formula, space group, case, functional, remark, result, measured
In3GaTeSe2S, Pm, -, r2SCAN+D3(BJ), -, me* 0.16 mₑ, -
BiTaO4, P-1, "C substituting for O (site 2 of 8), 6.25% C", TASK, -, total spin magnetic moment of the cell 1.995 Bohr magnetons; highest spin moment of any atom 0.810 Bohr magnetons, -
BaV2O6 (barium metavanadate), P21/c, -, MACE-MPA-0 (machine-learned potential), -, V/N 14.1 A^3/atom, -
Ni2PtF8, C2/m, "(001) surface, 4.2 Å film", r2SCAN meta-GGA, not the ground state, valence band maximum below the vacuum level 7.36 eV, -
Cu3Si2, R-3m, "neutral Si-on-Cu antisite (next to 6 Cu and 6 Si), 35-atom cell", vdW-DF3-opt2, -, D(E) averaged from about 0.4 eV below to about 0.4 eV above EF 0.276 states/eV per atom, -
NbO2 (niobium dioxide), P21/c, -, vdW-DF-cx, doubtful: it includes the strain energy of another functional's geometry, formation enthalpy -2.74 eV per atom, NbO2 (I41/a): formation enthalpy = -2.742 eV/atom (298 K)
Ni3Ge, Pmmn, "(001) surface, 8.6 Å film", r2SCAN meta-GGA, -, mean nearest-neighbour (NN) spacing 2.441 Å; separation of the film's two opposite outermost atomic planes 6.885 Å; min. internuclear distance 2.427 Å, -
ScZrRh2, Fm-3m, "In-on-Zr substitution, 1 in 8", r2SCAN+D3(BJ)-ATM+SOC, "doubtful: the average over energy may be far from the value at the Fermi level itself, and can even change the other way", D(E) averaged from about 0.4 eV below to about 0.4 eV above EF 0.677 states/eV per atom, -
TiRhCuAl, F-43m, "neutral missing Ti atom, 32-atom cell, from the pure elements", r2SCAN+D3(BJ), -, formation energy E_f 2.28 eV, -
Cu9ZnGa2, P4/mmm, "neutral Zn-on-Ga antisite, 48-atom cell", HSE06 hybrid DFT, -, D(E) averaged from about 0.4 eV below to about 0.4 eV above EF 0.219 states/eV per atom, -
TaV7Cr2Mn2, I4mm, -, PBEsol+DMFT, -, largest persistent d-electron local moment in the paramagnet 0.223 Bohr magnetons; largest instantaneous d-shell magnetic moment 1.938 Bohr magnetons; ratio of the quasiparticle effective mass to the band mass 1.247, -
MoPt2, Immm, "(110) surface, 6.8 Å film", r2SCAN meta-GGA, -, specific surface energy 2.12 J/m2, -
Zr6IrTe2, P31m, "neutral Zr vacancy (14-fold site), 27-atom cell", r2SCAN meta-GGA, -, D(E) averaged from about 0.4 eV below to about 0.4 eV above EF 0.704 states/eV per atom, -
Hf2Ta2C3N, Pmmm, "neutral missing Ta atom, 32-atom cell", mBEEF, -, D(E) averaged from about 0.4 eV below to about 0.4 eV above EF 0.210 states/eV per atom, -
skutterudite LaRu4As12, -, "Ir-on-Ru substitution, 1 in 8", SevenNet-l3i5 (machine-learned potential), -, substitution energy -0.41 eV, -
Ag2AlBSe4, I-4, "(100) slab, 14.4 Å film", PBEsol+D3(BJ), -, calculated energy band gap 0.76 eV, -
hR6-calcium disilicide, -, "Sr-on-Ca substitution, 1 in 8", optB88-vdW, -, D(E) averaged from about 0.4 eV below to about 0.4 eV above EF 0.175 states/eV per atom, -
CsCl-type VRu, -, "Zn-on-vanadium substitution, 1 in 16", HSE06 hybrid DFT, -, D(E) averaged from about 0.4 eV below to about 0.4 eV above EF 0.907 states/eV per atom, -
La2PdO2, I4/mmm, "(101) slab, 11.3 Å film", r2SCAN meta-GGA, -, valence band maximum below the vacuum level 2.00 eV, -
ZnCdHg3STe4, Cm, -, r2SCAN meta-GGA, -, calculated energy band gap 0.00 eV, -
Ba3Fe2PbO9, P-3m1, "neutral Pb-on-Fe antisite defect, 30-atom cell", r2SCAN meta-GGA, -, D(E) averaged from about 0.4 eV below to about 0.4 eV above EF 0.070 states/eV per atom; spin polarization P close to the Fermi level 89.30 %; total spin magnetic moment of the cell 12 Bohr magnetons; highest spin moment of any atom 3.428 Bohr magnetons, -
MgPt2Al2, Pmmn, -, BEEF-vdW, -, calculated energy band gap 0.00 eV, -
YHfSb, P4/nmm, "neutral Y-on-Hf antisite, 24-atom cell, from the pure elements", MS-B86bl, doubtful: it includes the strain energy of another functional's geometry, formation energy E_f 0.10 eV, -
trirutile Cr2WO6, -, "(100) slab, 9.1 Å film", PBEsol+DMFT, not the ground state, largest persistent d-electron local moment in the paramagnet 2.897 Bohr magnetons; largest instantaneous d-shell magnetic moment 3.046 Bohr magnetons, -